Calculations on neutral O_{i} in TiVO4 in Pc, monoclinic (supercell of 36 atoms) with DFT-PBE yield a maximum atomic displacement in the host lattice of 0.868 Å. Calculations on Au_{Tl} (site 2 of 3) in Th3Tl5 in Cmcm, orthorhombic (1 in every 20 substituted) with MACE-MPA-0 (machine-learned potential) yield a substitutional energy of -0.76 eV. Calculations on neutral W_{Mo} in ordered Mo0.5W0.5N in P-6m2, hexagonal (supercell size: 32 atoms, reference: pure elements) with DFT-PBEsol yield an E_f of 0.47 eV. Calculations on the (010) surface of TiNb2CN2 in Imm2 (8.7 Å film) with DFT-PBEsol yield a work function Φ of 3.12 eV. Calculations on S_{N} in LiH2N in C2, monoclinic (1 in every 8 substituted) with DFT-r2SCAN yield a total magnetization of the cell of 1 μ_B and a max. atomic spin moment ms of 0.271 μ_B. Calculations on a (110)-oriented rocksalt titanium nitride surface in Fm-3m, cubic (thickness t = 9.0 Å) with DFT (LDA) yield an average DOS within approximately ±0.2 eV of the Fermi level of 0.396 states/eV per atom. With DFT-PBE, we obtain for SnSi3CGe3 in Cm a cell parameter a of 7.765 Å, a b lattice parameter of 7.693 Å and a unit-cell edge length c of 6.560 Å. With DFT-PBE, we obtain for a (001)-oriented ordered Ge0.5Si0.5O2 surface in P21, monoclinic (thickness t = 14.3 Å) an electron affinity (EA) of 5.48 eV. Calculations on neutral Mg_{Y} (next to 12 Y) in MgY in P-6m2, hexagonal (in the magnesium-rich limit, using a cell of 24 atoms) with MS2 (remark: doubtful: it includes the strain energy of another functional's geometry) yield an E_f of 0.03 eV. With DFT-PBE, we obtain for the (010) surface of Fe3Co in Cmmm (4.0 Å film) a surface energy of 2.31 J/m². With DFT (LDA), we obtain for a (100)-oriented InGa2As3 surface in Imm2, orthorhombic (thickness t = 6.1 Å) an IP of 5.16 eV. With r2SCAN+rVV10, we obtain for a (001)-oriented MgPb surface in C2/m, monoclinic (thickness t = 5.4 Å) an average DOS within approximately ±0.2 eV of the Fermi level of 0.553 states/eV per atom. Calculations on the (11-20) surface of PbCdSSe in R3m (4.2 Å film) with PET-MAD-S 1.6 (machine-learned potential) yield a surface energy of 0.31 J/m². Calculations on ordered PtGe0.5Si0.5 in P21/m, monoclinic with optB88-vdW yield an average DOS within approximately ±0.4 eV of the Fermi level of 0.290 states/eV per atom. Calculations on Fe_{Ti} in NiAs-type titanium arsenide (biaxial ε∥ = -0.8% on (0001), doping level 1/18) with DFT-PBEsol yield a substitutional energy of 2.07 eV. With PBE0, we obtain for K2Na2OICl in I4mm, tetragonal (remark: doubtful: it includes the strain energy of another functional's geometry) an alloy formation enthalpy from the I4/mmm parent compounds K2Na2OI2 and K2Na2OCl2 of 12.89 meV atom⁻¹.